Crystal & Symmetry & Functional & Result \\
\hline
TlCrPuO6 & P-31c & DFT (r2SCAN) & effective density of states at the valence band edge at 300 K 2e+20 per cm³; E(VB) − E(VB−1) in the spin channel of the valence-band maximum 0.00 eV; energy distance to the opposite-spin VBM 1.41 eV \\
Ca2Ir2Ge2B & C2/m & DFT (r2SCAN) & ⟨V_Bader⟩(Ca) 13.6 Å^3; ⟨V_Bader⟩(Ir) 25.5 Å^3; ⟨V_Bader⟩(Ge) 20.7 Å^3; ⟨V_Bader⟩(B) 10.6 Å^3 \\
BaCaFeSe3 & Cmcm & r²SCAN+rVV10 & formation energy per atom -1.67 eV/atom \\
KGdCoO3 & Cmcm & DFT (r2SCAN) & mean local plus induced spin moment per Gd atom 6.97 Bohr magnetons; mean local plus induced spin moment per Co atom 2.97 Bohr magnetons \\
Bi4O5F2 & P-1 & DFT (r2SCAN) & distance to the convex hull 95 meV atom⁻¹; E_coh per atom 3.83 eV/atom; D_calc 8.17 g/cm^3; SOC-corrected formation energy -1.389 eV/atom \\
NaAg2NiCl6 & P1 & r²SCAN+U shifted to the HSE06 gap & theoretical excess of the optical onset over the energy gap 0.09 eV; absorption threshold for vertical transitions at α = 10 μm⁻¹ 0.75 eV; absorption coefficient at 589 nm from direct transitions 6.3 per μm; ideal solar conversion efficiency of a 0.5 micron thick PV cell without phonon-assisted absorption 19.6 % \\
MgCuAl & Cmcm & DFT (r2SCAN) & Cu–Al nearest-neighbor distance 2.49 Å; Mg–Cu nearest-neighbor distance 2.69 Å \\
ordered Cs0.5Rb0.5Au2P & I-4m2 & r²SCAN+rVV10 & hole effective mass in the ab plane 0.48 m_0; m*_h,∥c 2.3 m_0 \\
Ba3Ge2Bi2 & Immm & r²SCAN+rVV10 & Bi 6s orbital occupancy per atom 1.8; occupied Bi 6s band center relative to the Fermi level -10.81 eV; Bi 6p orbital occupancy per atom 4.2; occupied Bi 6p band center relative to the Fermi level -2.18 eV \\
Sr12P5N2 & C2/m & r²SCAN+rVV10 & formation energy per atom -1.02 eV/atom \\
LaPtP & P6_3/mmc & DFT (r2SCAN) & atomic volume 21.2 Å³ per atom \\
BaPt2Se3 & P4_12_12 & r²SCAN+rVV10 & ⟨V_Bader⟩(Ba) 29.4 Å^3; ⟨V_Bader⟩(Pt) 24.0 Å^3; ⟨V_Bader⟩(Se) 27.6 Å^3 \\
LiYPdGe & F-43m & hybrid DFT (HSE06) & theoretical smallest valence-to-conduction band separation at the same k-point 1.09 eV; theoretical SOC-corrected band gap 0.60 eV \\
Pd4Au3 & Immm & DFT (r2SCAN) & unscreened Drude ħω_p 5.60 eV; smallest principal Drude plasma energy ħω_p 4.91 eV; plasmonic figure of merit −ε′/ε″ at 633 nm 0.56; fraction of incident sunlight absorbed by an opaque specimen 32 %; visible transmittance T_vis at a film thickness of 10 nm 28 %; average interband contribution to Im(ε) in the 800–2500 nm range 38 \\
Mg8Pd2Ag & C2/m & DFT (r2SCAN) & second-order elastic constant C46 14.0 GPa \\
Y4PdAg3 & P4/mmm & DFT (r2SCAN) & theoretical electronic band gap 0.00 eV \\